Calculated properties

double perovskite La₂ZnPtO₆ (gap: HSE06, wavelength: 589, thickness: 500) was studied in r2SCAN, where its calculated Kane energy E_P of the lowest direct interband transition equals 0.00 eV.